First-principles data

ωB97X-D3(BJ) run on the gas-phase oxidative addition Ru(tmm)(CO)2 + H2S → RuH(tmm)(SH)(CO)2, tmm: trimethylenemethane (remark: a species has a lower, rearranged form; a species is a high-lying triplet, not what would really form) finished: entropy change of the reaction at 298 K and 1 bar = -126.4 J/(mol K), ZPE correction to ΔH_rxn = -2.5 kJ/mol
ωB97X-D3(BJ) run on the gas-phase ligand exchange WO2Cl2 + SiH2I2 → WO2ClI + SiH2ClI finished: entropy change of the reaction at 298 K and 1 bar = 11.4 J/(mol K), ZPE correction to ΔH_rxn = 0.5 kJ/mol
ωB97X-D3(BJ) run on homogeneous gas reaction in which RhH(PF₃)₃ oxidatively adds H₂ to afford RhH₃(PF₃)₃ finished: entropy change of the reaction at 298 K and 1 bar = -129.3 J/(mol K), ZPE correction to ΔH_rxn = 17.9 kJ/mol
ωB97X-D3(BJ) run on ligand-exchange pathway from MoF₅ + SiH(CH₃)₃ to MoHF₄ + SiF(CH₃)₃ in the gas phase finished: entropy change of the reaction at 298 K and 1 bar = -2.3 J/(mol K), ZPE correction to ΔH_rxn = -0.2 kJ/mol
ωB97X-D3(BJ) run on gas-phase oxidative addition Ru(CH3)Cp(CO) + CH3OH → RuH(CH3O)(CH3)Cp(CO) (remark: the path may end in a higher isomer of the product) finished: entropy change of the reaction at 298 K and 1 bar = -180.3 J/(mol K), ZPE correction to ΔH_rxn = 3.3 kJ/mol
ωB97X-D3(BJ) run on gas-phase reaction GeH₃F + HF → GeH₂F₂ + H₂ finished: entropy change of the reaction at 298 K and 1 bar = -17.7 J/(mol K), ZPE correction to ΔH_rxn = -11.0 kJ/mol
ωB97X-D3(BJ) run on the gas-phase protolysis Ni(EtCp)2 + HI → Ni(EtCp)I + EtCpH, EtCpH: 1-ethylcyclopentadiene finished: entropy change of the reaction at 298 K and 1 bar = 49.9 J/(mol K), ZPE correction to ΔH_rxn = 12.8 kJ/mol
ωB97X-D3(BJ) run on the gas-phase abstraction CoH(PF3)4 + OH → Co(PF3)4 + H2O finished: entropy change of the reaction at 298 K and 1 bar = 27.6 J/(mol K), ZPE correction to ΔH_rxn = 9.4 kJ/mol
ωB97X-D3(BJ) run on ligand-exchange pathway from NbH₂Cl₃ + AlH₃ to NbH₃Cl₂ + AlH₂Cl in the gas phase finished: entropy change of the reaction at 298 K and 1 bar = 6.1 J/(mol K), ZPE correction to ΔH_rxn = 4.4 kJ/mol
ωB97X-D3(BJ) run on the gas-phase ligand exchange GaF3 + SiCl4 → GaClF2 + SiCl3F finished: entropy change of the reaction at 298 K and 1 bar = 20.2 J/(mol K), ZPE correction to ΔH_rxn = 1.2 kJ/mol
ωB97X-D3(BJ) run on protonolysis reaction NbI₅ + CH₃CH(CH₃)OH → Nb(CH₃CH(CH₃)O)I4 + HI in the gas phase finished: entropy change of the reaction at 298 K and 1 bar = -26.0 J/(mol K), ZPE correction to ΔH_rxn = -11.6 kJ/mol
ωB97X-D3(BJ) run on ligand-exchange pathway from WOF₄ + GeH₄ to WH(O)F₃ + GeH₃F in the gas phase finished: entropy change of the reaction at 298 K and 1 bar = 30.0 J/(mol K), ZPE correction to ΔH_rxn = 2.8 kJ/mol
ωB97X-D3(BJ) run on protonolysis reaction Al(C₂H₅)₃ + CH₃C(O)OH → Al(CH₃C(O)O)(C₂H₅)₂ + C₂H₆ in the gas phase finished: entropy change of the reaction at 298 K and 1 bar = -40.5 J/(mol K), ZPE correction to ΔH_rxn = 4.2 kJ/mol
ωB97X-D3(BJ) run on gas-phase ligand exchange ScCp2Cl + AlCl3 → ScCpCl2 + AlCpCl2 finished: entropy change of the reaction at 298 K and 1 bar = 35.1 J/(mol K), ZPE correction to ΔH_rxn = -1.3 kJ/mol
ωB97X-D3(BJ) run on the gas-phase abstraction Ru(PhEt)(chd) + F → Ru(cyclo[C(CHCH3)CHCHCHCHCH])(chd) + HF, PhEt: ethylbenzene, chd: 1,3-cyclohexadiene finished: entropy change of the reaction at 298 K and 1 bar = 22.6 J/(mol K), ZPE correction to ΔH_rxn = -12.7 kJ/mol
ωB97X-D3(BJ) run on the gas-phase silylation MoCl4 + Si2Cl6 → Mo(SiCl3)Cl3 + SiCl4 finished: entropy change of the reaction at 298 K and 1 bar = -3.7 J/(mol K), ZPE correction to ΔH_rxn = 0.8 kJ/mol